{"compound": "RuO(CH2CHCHCH2) adsorbate on Ru(10-11)", "method": "RPBE//rev-vdW-DF2", "remark": "the same calculation in rev-vdW-DF2 missed its lab check", "E_f (vs. Ru(s), CH4(g), H2O(g), H2(g)) [eV]": 4.38}
{"compound": "O_i in a melt-quenched a-InGaZnO4 model, dT/dt = -270 K/ps during the quench", "system": "at a site where it rests at charge 0 as a peroxide ion, with O bonded to In at 2.16 Å, In at 2.19 Å, Zn at 2.37 Å, and O bonded to Zn at 1.96 Å, Zn at 2.06 Å, Fermi level at the conduction band minimum, against ½O2", "method": "DD-PBE0", "remark": "a learned potential made the glass; not checked against measurements, and a related check on crystals missed; a single hole may be bound too weakly; one site in one model; a lower form of another sort isn't counted", "charged-state formation energy (q = -1) [eV]": -0.05}